germanium-doped ZrO2 in the polar Pca2_1 phase, Ge on 6.25% of cation sites, (001) film at -1% biaxial strain, one quasi-random Zr30Ge2O64 cell
functional: r2SCAN+rVV10
CN_eff(Ge): 5.7
mean Ge bond length: 1.920 Å
CN_eff(Zr): 6.6
mean Zr bond length: 2.131 Å
CN_eff(O): 3.2
mean O bond length: 2.112 Å

a (001) superlattice of rutile TiO2 and GeO2, 2 and 1 cation planes in turn, stress-free, space group P21/c
functional: r2SCAN+rVV10
remark: not checked against measurements
CN_eff(Ge): 6
maximum Ge displacement from the ideal position: 0.00 Å
maximum O displacement from the ideal position: 0.05 Å